Computed values

1. Ta2O5(100) with a Ce(111) overlayer: r2SCAN+rVV10 vertical distance across the interface 1.59 Å
2. interface of NaxAg1−xNbO3 (x = 0.5) with KTaxNb1−xO3 (x = 0.75) (substrate: Na0.5Ag0.5NbO3(001)): a dielectric-dependent hybrid + SOC valence-band edge of the first layer above that of the second layer 0.877 eV, calculated energy gap of the first layer 2.486 eV, calculated energy gap of the second layer 3.552 eV
3. YAlO3(100) with a TiAl(101) overlayer: r2SCAN+rVV10 with HSE06 band edges electron injection barrier 2.67 eV
4. tetragonal Ni2B(101)/orthorhombic Ru5Si3(010): r2SCAN+rVV10 work of separation 4.17 J/m², shortest nearest-neighbour distance across the interface 2.03 Å, interfacial contact potential 0.30 eV
5. B2 TiTc(110)/rhombohedral MgPSe3(0001): r2SCAN+rVV10 shortest nearest-neighbour distance across the interface 2.35 Å, interface dipole -0.60 eV
6. cubic MgAg(110) contact to zircon-type GdVO4(100): r2SCAN+rVV10 with HSE06 band edges (remark: this method failed a lab check: a barrier's change between two metals on one substrate; 4f levels left out) electron injection barrier 0.40 eV, hole injection barrier 4.06 eV
7. zircon-type HfSiO4(101)/stannite Ag2ZnSnS4(103): r2SCAN+rVV10 work of separation 1.22 J/m², shortest nearest-neighbour distance across the interface 2.02 Å, interface dipole -0.87 eV
8. Au(111) on Si3N4(10−10) (β-silicon nitride structure): r2SCAN+rVV10 with HSE06 band edges electron injection barrier 4.07 eV
9. C49-TiSi2 deposited on BAs(001): r2SCAN with HSE06 band edges (remark: this method failed a lab check: a barrier's change between two contacts on one III–V crystal; this method failed a lab check: a barrier's change between two nitrides or other such compounds on Si or Ge) electron injection barrier 0.67 eV, hole injection barrier 1.09 eV
10. orthorhombic ZrSi(010) contact to tetragonal LaCuOS(101): r2SCAN+rVV10 with HSE06 band edges (remark: this method failed a lab check: a barrier's change between two metals on one substrate) electron injection barrier 1.34 eV, hole injection barrier 1.52 eV
11. monolayer WSSe (S side down) on Pb(111): r2SCAN+rVV10 with HSE06 band edges (remark: this method failed a lab check: a barrier's change between two contacts, against spectra) electron injection barrier 0.324 eV, hole injection barrier 1.606 eV
12. Ba0.7Nb0.3O1.45/GaN interface: dielectric-dependent PBE0 (remark: a learned potential made the glass) calculated insulator band gap 5.076 eV